clean Co(0001), O atom (in ClMoO2; bonded to Mo) of reacted MoO2Cl2 (split into ClMoO2 (on Co) and Cl (on Co)), adsorbate coverage of 1.19 per nm² / r²SCAN+rVV10 (remark: other products may be lower) / internuclear distance of the oxygen-molybdenum bond: 1.68 Å / perpendicular height above the outermost heavy atom of the adsorbate-free substrate: 3.1 Å